Simulation summary

PBE0-D3(BJ)//ωB97X-D3(BJ) gives the gas-phase reaction HfCpCl3 + cyclo[OSiH2OSiH2OSiH2OSiH2] → Hf(OSiH2OSiH2OSiH2OSiH2(cyclo[CHCHCHCHCH]))Cl3 (second reactant: a molecular model of a siloxane ring of four Si; surface modeled: silica) (remark: not checked against measurements; another of the model's groups binds in the highest saddle, which may lie too low) an activation enthalpy at 298 K relative to the separated reactants on the singlet surface of 159.0 kJ/mol.
PBE0-D3(BJ) predicts that the gas-phase reaction W(NMe2)6 → WH(NMe2)5 + MeN=CH2 (remark: not checked against measurements) has a HTS − H_reactants at 298 K, single step of 247.9 kJ/mol and an entropy of activation at 298 K and 1 bar (one step) of 17 J/(mol K).
r²SCAN-D4//PBE0-D3(BJ) predicts that the gas-phase reaction BCl3 + HF → BFCl2 + HCl (remark: not checked against measurements; the barrier from the reactants' complex may be much higher) has a one-step barrier height in enthalpy at 298 K with respect to the free reactants of 45.8 kJ/mol.
PBE0-D3(BJ)//ωB97X-D3(BJ) gives the gas-phase reaction HfI4 + Si(OH)3(Si(OH)3) → Hf(Si(OH)3)I3 + SiI(OH)3 (second reactant: a molecular model of an oxygen vacancy, which is an Si-Si bond; surface modeled: silica) (remark: not checked against measurements; the saddle lies below the separated products; another of the model's groups binds in the highest saddle, which may lie too low) an activation enthalpy at 298 K relative to the separated reactants on the singlet surface of 54.4 kJ/mol.
CCSD(T)//PBE0-D3(BJ) predicts that the gas-phase reaction GeMe3(nBu) → GeHMe3 + C4H8 (C4H8: 1-butene) (remark: not checked against measurements) has a HTS − H_reactants at 298 K, single step of 381.7 kJ/mol.
PBE0-D3(BJ)//ωB97X-D3(BJ) predicts that the gas-phase ligand-exchange reaction SiH2Cl2 + SiH3N(CH3)2 → SiHCl2N(CH3)2 + SiH4 (remark: not checked against measurements; part of the path wasn't followed, so the barrier may be higher) has an activation enthalpy at 298 K relative to the separated reactants on the singlet surface of 57.6 kJ/mol.
PBE0-D3(BJ)//ωB97X-D3(BJ) gives the gas-phase silylation Ti(N(CH3)2)3Cp + SiH4 → Ti(N(CH3)2)3(SiH3) + CpH (remark: not checked against measurements) an activation enthalpy at 298 K relative to the separated reactants on the singlet surface of 210.4 kJ/mol.
ωB97M-V//PBE0-D3(BJ) predicts that the gas-phase reaction Sn(NEt2)4 + NH3 → Sn(NH2)(NEt2)3 + HNEt2 (remark: not checked against measurements; the barrier from the reactants' complex may be much higher) has a one-step barrier height in enthalpy at 298 K with respect to the free reactants of 42.5 kJ/mol, a GTS − ΣG(separated reactants) at 298 K and 1 bar, one step of 92 kJ/mol, a GTS − ΣG(separated reactants) at 500 K and 1 bar, one step of 125 kJ/mol and a GTS − ΣG(separated reactants) at 700 K and 1 bar, one step of 158 kJ/mol.
CCSD(T)//PBE0-D3(BJ) gives the gas-phase reaction GaMe2(NHiPr) → GaHMe2 + HN=CMe2 (remark: not checked against measurements) a HTS − H_reactants at 298 K, single step of 140.7 kJ/mol.
ωB97M(2)//PBE0-D3(BJ) predicts that the gas-phase reaction Ti(NEt2)4 → TiH(NEt2)3 + EtN=CHMe (remark: not checked against measurements) has a HTS − H_reactants at 298 K, single step of 180.3 kJ/mol.
PBE0-D3(BJ) gives the gas-phase reaction Si(nBu)(OMe)3 → SiH(OMe)3 + C4H8 (C4H8: 1-butene) (remark: not checked against measurements) a HTS − H_reactants at 298 K, single step of 311.2 kJ/mol and an entropy of activation at 298 K and 1 bar (one step) of -27 J/(mol K).
ωB97M(2)//PBE0-D3(BJ) predicts that the gas-phase reaction AlH2(OEt) → AlH + EtOH (remark: not checked against measurements) has a HTS − H_reactants at 298 K, single step of 300.1 kJ/mol.
CCSD(T)//PBE0-D3(BJ) gives the gas-phase reaction SiH3(NHtBu) → SiH3(NH2) + Me2C=CH2 (remark: not checked against measurements) a HTS − H_reactants at 298 K, single step of 298.6 kJ/mol.
CCSD(T)//ωB97X-D3(BJ) predicts that the reaction of MoO2Br2 with HCl to form MoO2BrCl and HBr in the gas phase (remark: the same calculation in ωB97M-V missed its lab check on activation energies; its basis overbinds saddles with such heavy atoms, so the barrier is probably too low) has an activation enthalpy at 298 K relative to the separated reactants on the singlet surface of 53.3 kJ/mol.
r²SCAN-D4//ωB97X-D3(BJ) predicts that the gas-phase reaction H2O + Si(NH2)(OSiH3)3 → NH3 + Si(OH)(OSiH3)3 (second reactant: a molecular model of an amino group on oxide; surface modeled: silicon oxynitride) (remark: not checked against measurements) has an activation enthalpy at 298 K relative to the separated reactants on the singlet surface of 76.6 kJ/mol.
r²SCAN-D4//ωB97X-D3(BJ) gives the gas-phase reaction HN(CH3)2 + Si(NH2)4 → NH3 + Si(NH2)3(N(CH3)2) (second reactant: a molecular model of an amino group; surface modeled: silicon nitride) (remark: not checked against measurements; part of the path wasn't followed, so the barrier may be higher) an activation enthalpy at 298 K relative to the separated reactants on the singlet surface of 90.1 kJ/mol.